C interstitial near the interface of SiO2 on both c-plane faces of 4H-SiC (model no. 3) (0.6 Å into the amorphous SiO2 from interface 2, the C face, (000-1), of 4H-SiC against SiO2, bonded to 1 C + 1 O at charge +2, bonded to 1 C + 1 H + 2 Si at charge -2) was studied in TASK (remark: one site in one model; shallow levels aren't counted; includes a wider rearrangement of the stack; the defect moves or rebonds away from this site), where its lowest-formation-energy charge state with the Fermi level at the valence band edge of 4H-SiC equals 2 e and its most stable charge state when E_F lies at the CBM of 4H-SiC equals -1 e.